DFT results

r²SCAN with HSE06 band edges run on ordered Hf0.5Zr0.5O2 (Cmmm), N atom occupying an O lattice site (N_{O}), site 4g, first coordination shell of 1 Hf and 2 Zr, d_avg = 2.10 Å (remark: the host's gap may be too narrow; this method missed its lab check) finished: acceptor ionization energy (0/-1) = 1.80 eV, charge-state transition level (0/-1) under the CBM = 3.50 eV
DD-r²SCAN run on monoclinic HfO2 (P21/c), N on O's site next to interstitial Li, in its lowest form at each charge (remark: the pair may not be bound; not checked against measurements) finished: charge-state transition level (+3/+2) referenced to the VBM = 1.90 eV, pressure coefficient of the energy separation from the VBM up to the (+3/+2) level = 9 meV/GPa, linear pressure coefficient of E_CBM − ε(+3/+2) = -1 meV/GPa
HSE run on monoclinic zirconium dioxide (P2_1/c), Ge atom occupying a Zr lattice site (Ge_{Zr}), spin state with total moment 1 μB for defect charge +1 and 0 μB for defect charge 0 (remark: the host itself traps this carrier about as well) finished: charge-state transition level (+1/0) referenced to the VBM = 0.62 eV, donor ionization energy (+1/0) = 4.67 eV
rev-vdW-DF2 run on Ge on S's site in free-standing monolayer 1T-HfS2 (remark: depends on the cell's size; such values missed their lab check) finished: charge-state transition level (+1/0) referenced to the VBM = 1.28 eV, donor ionization energy (+1/0) = -0.05 eV, ε(+1/0) vs. vacuum = -5.24 eV
DD-RSH-CAM run on ordered Sc0.125Al0.875N (Cm), Zn at an interstitial site (Zn_{i}), ordered phase of the alloy (remark: a lower state may be missing; this method missed its lab check) finished: charge-state transition level (+2/0) referenced to the VBM = 4.45 eV, charge-state transition level (+2/0) under the CBM = 1.56 eV
r²SCAN run on silicon-I, O–H complex (O_{i}–H_{i}), spin state with total moment 0 μB for defect charge +1 and 1 μB for defect charge 0 (remark: one charge is never the lowest (negative U); this method missed its lab check) finished: charge-state transition level (+1/0) referenced to the VBM = 0.64 eV, donor ionization energy (+1/0) = 0.14 eV
HSE run on H adatom on free-standing monolayer 2H-WS2 (remark: such values missed their lab check) finished: acceptor ionization energy (0/-1) = 2.10 eV, charge-state transition level (0/-1) under the CBM = 0.26 eV, ε(0/-1) vs. vacuum = -4.01 eV
r²SCAN with HSE06 band edges run on zinc blende aluminum phosphide, F atom occupying a P lattice site (F_{P}) (remark: a charge may not be stable) finished: charge-state transition level (+2/+1) referenced to the VBM = 1.19 eV, charge-state transition level (+2/+1) under the CBM = 1.09 eV, charge-state transition level (+1/0) referenced to the VBM = 1.22 eV, donor ionization energy (+1/0) = 1.06 eV
r²SCAN with HSE06 band edges run on C (Fd-3m), interstitial Al (remark: a lower state may be missing; not converged with the cell's size; the host's gap may be too narrow) finished: acceptor ionization energy (0/-1) = 2.56 eV, charge-state transition level (0/-1) under the CBM = 2.73 eV, charge-state transition level (-1/-2) referenced to the VBM = 4.57 eV, charge-state transition level (-1/-2) under the CBM = 0.73 eV
r²SCAN run on 3C-silicon carbide, Cl atom occupying a C lattice site (Cl_{C}), most stable geometry for each charge state (remark: not checked against measurements) finished: charge-state transition level (+3/+2) referenced to the VBM = 1.04 eV, pressure coefficient of the energy separation from the VBM up to the (+3/+2) level = 0 meV/GPa, linear pressure coefficient of E_CBM − ε(+3/+2) = -3 meV/GPa
HSE run on rhombohedral yttrium oxyfluoride, Si atom occupying an O lattice site (Si_{O}) (remark: a charge may not be stable; the carriers may be the host's own; the host's gap may be too narrow) finished: charge-state transition level (-2/-3) referenced to the VBM = 6.50 eV, charge-state transition level (-2/-3) under the CBM = 0.13 eV
HSE06 + a hydrogenic model with r²SCAN's band mass run on β-Ga2O3 (C2/m), F on O's site, on the 4i site with 3 Ga neighbours at a mean 1.91 Å (remark: the host's gap may be too narrow; this method missed its lab check) finished: charge-state transition level (+1/0) referenced to the VBM = 4.19 eV, donor ionization energy (+1/0) = 0.03 eV